DFT results

additional N atom in a-Mo₂C, one model cell, minimum-energy site, neighbouring Mo atoms at 1.98, 2.00, 2.10, 2.11 and 2.20 Å, no ZPE by r2SCAN (remark: not checked against measurements; a learned potential made the glass) => solution energy per atom at the energetically most favourable site, relative to N₂(g) -1.13 eV
additional F atom in a-W₂C, 1 cell, minimum-energy site, neighbor distances d(W) = 2.22, 2.22, 2.31, 2.49 Å, excl. ZPE by PBEsol on rescaled r²SCAN geometries (remark: not checked against measurements; the glass itself settled at a site, which makes this unsure; a most stable site has a host atom moved to another place, and a lower one may have been missed; the search's rougher settings may have chosen the wrong site or path; a learned potential made the glass) => solution energy per atom at the energetically most favourable site, relative to F₂(g) -2.04 eV
additional N atom in a-Ru₇₂B₂₈, one model cell, minimum-energy site, neighbouring Ru atoms at 1.95, 1.97, 1.98, 1.98 and 2.49 Å, no ZPE by RPBE on rescaled r²SCAN geometries (remark: not checked against measurements; a learned potential made the glass) => solution energy per atom at the energetically most favourable site, relative to N₂(g) 0.80 eV
an extra N atom in amorphous TaC, in one cell, at the most stable site, with nearby atoms Ta 1.92, Ta 2.05, Ta 2.06 Å away, without zero-point energy by PBEsol on rescaled r²SCAN geometries (remark: not checked against measurements; a site's energy may be too low, if the glass itself settled; a most stable site has a host atom moved to another place, and a lower one may have been missed; a learned potential made the glass) => solution energy per atom at the energetically most favourable site, relative to N₂(g) -2.05 eV
additional O atom in a-VN, begun with parallel moments, mean over cells, without zero-point energy by RPBE on rescaled PBEsol geometries (remark: not checked against measurements; a most stable site has a host atom moved to another place, and a lower one may have been missed; the glass itself settled at a site, which makes this unsure; the magnetic state may change with the impurity at a site; a learned potential made the glass) => ΔE_sol per atom from triplet O₂(g) at the lowest-energy site -2.73 eV
additional O atom in a-Ti₃₅Si₂₂N₄₃, in one cell, at the most stable site, with nearby atoms Si 1.63, Ti 2.02, Ti 2.14 Å away, without zero-point energy by RPBE on rescaled r²SCAN geometries (remark: not checked against measurements; a most stable site has a host atom moved to another place, and a lower one may have been missed; a learned potential made the glass) => ΔE_sol per atom from triplet O₂(g) at the lowest-energy site -3.79 eV